DFT results

MgAgCu2 [I4/mmm] was studied in HISS+SOC, where its volume equals 15 Å³ per atom.